Simulation summary

[PET-OMat-S (machine-learned potential)] MgTiZn (P4/nmm, tetragonal): C44 = 55.57 GPa, polycrystalline Poisson's ratio ν (Hill average) = 0.261, speed of sound (longitudinal, polycrystalline) = 5.100 km/s, transverse sound velocity vt of the polycrystalline aggregate = 2.900 km/s, Debye temperature derived from elastic moduli = 367.7 K
[WC] Fe3Pt2Ni3 (P-4m2, tetragonal) (remark: doubtful: it includes the strain energy of another functional's geometry): enthalpy of formation = -0.1 eV per atom
[PBEsol] CoIr2Ge4 (C2/m, monoclinic): atomic volume = 15 A^3/atom
[PET-OMat-S (machine-learned potential)] TaPd6Zn (P4/mmm, tetragonal): lowest zone-centre optic mode frequency (negative when imaginary) = 101.1 cm-1
[PET-OMat-S (machine-learned potential)] Ti3In2 (R-3m): lowest zone-centre optic mode frequency (negative when imaginary) = 112.4 cm-1
[LDA] SnGe14Si (P3m1, trigonal): calculated energy band gap = 0.0 eV
[MEAM (force field)] Co5Ni3 (Cmmm), +0.75% uniaxial strain along [100]: atomic volume = 11 A^3/atom
[PBEsol] AuTaCl6 (R-3): directionally averaged hole effective mass (harmonic mean) = 0.725 m0
[PET-MAD-S 1.6 (machine-learned potential)] AgScPt2Ga2 (P-3m1, trigonal): lowest zone-centre optic mode frequency (negative when imaginary) = 44.25 cm-1
[r2SCAN] Ta7Ag6 (R-3m) (remark: doubtful: it includes the strain energy of another functional's geometry): enthalpy of formation = 0.5 eV per atom
[HSE06+D3] As4Te3S3 (Cm): calculated energy band gap = 1.2 eV
[SevenNet-l3i5 (machine-learned potential)] UIr6Ge6 (P6/mmm) (remark: not the ground state): C44 = 29.03 GPa, polycrystalline Poisson's ratio ν (Hill average) = 0.392, speed of sound (longitudinal, polycrystalline) = 4.302 km/s, transverse sound velocity vt of the polycrystalline aggregate = 1.815 km/s, Debye temperature derived from elastic moduli = 240.1 K
[HSE06] Zr2CoPtSi2 (C2/m): atomic volume = 15 A^3/atom
[SCAN] Ta2Mo3 (C2/m, monoclinic): density of states N(E) averaged over approximately EF ± 0.2 eV = 0.520 states/eV per atom
[mBEEF] Lu3AlO (Pm-3m, cubic): atomic volume = 19 A^3/atom
[HSE06] SrPdSb2O6 (R3): electron band mass = 1.10 m0
[PBEsol] La2Fe17 (R-3m, rhombohedral), (0001) plane strained biaxially by +2% (remark: doubtful: the average over energy may be far from the value at the Fermi level itself, and can even change the other way): density of states N(E) averaged over approximately EF ± 0.4 eV = 1.384 states/eV per atom
[PBEsol] Pd2Ni2Al (I4/mmm): density of states N(E) averaged over approximately EF ± 0.2 eV = 0.913 states/eV per atom, degree of spin polarisation around EF = -49.91 %, maximum atom-resolved spin moment = 0.524 μB
[r2SCAN] NbAu2Zn (Fm-3m, cubic): density of states N(E) averaged over approximately EF ± 0.2 eV = 0.556 states/eV per atom, mean magnitude of the group velocity on the Fermi surface = 4.276 10⁵ m/s
[HSE06] Ag6Cu (R-3): atomic volume = 17 A^3/atom
[LDA] CsKIn2F6 (R3, rhombohedral), +2.4% (10-10) biaxial strain, out-of-plane dimension fixed (remark: doubtful): directionally averaged hole effective mass (harmonic mean) = 1.671 m0
[PBEsol] Zr2TiMoSi4 (Pm, monoclinic): atomic volume = 16 A^3/atom
[MS1] MgAg2GeSe4 (Ama2, orthorhombic): electron band mass = 0.10 m0
[PET-OMat-S (machine-learned potential)] Ca2Pt2In (Immm, orthorhombic): enthalpy of formation = -0.9 eV per atom